KRbGd2Se2S2 in Pm (2 + 2 superlattice) was studied in DFT (PBEsol), where its bulk modulus B equals 41 GPa.
Pt2Ge2TeSe in P2_1 (2 + 2 superlattice) was studied in r2SCAN meta-GGA (remark: doubtful: the gap is so narrow that the bands may be inverted), where its directionally averaged hole effective mass (harmonic mean) equals 0.216 m0.
ordered Cr4In0.5Ga0.5 in P4/n (2 + 2 superlattice) was studied in r2SCAN meta-GGA, where its density equals 8.075 g/cm3, its average nearest-neighbor distance equals 2.453 Å, its cell length a equals 6.515 Å, its cell parameter along the c axis equals 5.818 Å, its average distance between Ga and its 14 nearest neighbours equals 2.707 Å and its average distance between In and its 14 nearest neighbours equals 2.734 Å.
Within r2SCAN meta-GGA, CuInSeS in Pmm2 (1 + 1 superlattice) is found to have an average distance between Se and its 4 nearest neighbours of 2.519 Å.